DFT results

Task: estimate the r²SCAN result for TiCu3Au2 (C2/m).
Answer: net moment 0.00 μB per atom

Task: estimate the r2SCAN+rVV10 result for AuSiNS (P21/c, no. 14).
Answer: net moment 0.00 μB per atom

Task: estimate the r2SCAN+rVV10 result for FeCN3H6S2 (C2/m, no. 12).
Answer: net moment 0.00 μB per atom

Task: estimate the r2SCAN+U result for CrVF8 (P21/c, no. 14).
Answer: net moment 0.00 μB per atom

Q: What does r²SCAN give for Mn4OsPd3 (I4mm, no. 107)?
A: The net moment is 0.00 μB per atom.

Task: estimate the r²SCAN result for Sr2MgIrO6 (I4/m).
Answer: net moment 0.00 μB per atom

Task: estimate the r²SCAN result for MnBe3 (Pmm2, no. 25).
Answer: net moment 0.00 μB per atom

Q: What does r²SCAN give for Ba3RuP3 (C2/m) (remark: the magnetic order is undecided)?
A: The net moment is 0.03 μB per atom.